Ru(0001)–amorphous SiO2–Ru(0001) junction with O added at an areal density of 1.1 nm⁻², Si atom (bonded to 4 O at 1.61 to 1.65 Å; 2.7 Å into the amorphous SiO2 from the electrode's outer plane) in a stack by PBEsol ΔSCF on r2SCAN geometries (remark: atoms' shifts narrowly missed their lab check; one small model of the interface; the oxide's binding energies are probably too high) -> core-level Si 2p binding energy (from the Fermi level, calibrated to one measured line) 101.88 eV
CH2CCH on Si-terminated RhSi(011) (MnP prototype, axes b < a < c) by rev-vdW-DF2 -> net Bader charge on the adsorbate -1.46 e, work function change on adsorption (one adsorbate per 1.58 nm²) -0.15 eV, highest harmonic wavenumber of the adsorbate 3110 cm-1
a-SiO2 (4.1 OH/nm²), inhibitor layer of imidazole (bound by imidazole → imidazole*), 1.45 nm² surface unit cell, packing density 0.7 molecules/nm² by r2SCAN+rVV10 (remark: one patch of a glass that a learned potential made; the slab has a lower form; this layer may not form) -> fraction of the surface covered by the molecules' van der Waals spheres 0.19, diameter of the widest opening 10.4 Å, mean height of the molecules' top atoms above the surface 0.5 Å
Cu (space group Fm-3m), compressive loading in the [110] direction, uniaxial stress state by r2SCAN (remark: past the first instability in r2SCAN) -> transverse strain (perpendicular to the load and to [001], at 20% compressive strain) 0.0 %, transverse strain (perpendicular to the load and to [001], at 22% compressive strain) -0.5 %, transverse strain (perpendicular to the load and to [001], at 24% compressive strain) 0.6 %, transverse strain (perpendicular to the load and to [001], at 26% compressive strain) -0.1 %, transverse strain (perpendicular to the load and to [001], at 28% compressive strain) 1.5 %, transverse strain (perpendicular to the load and to [001], at 30% compressive strain) 0.9 %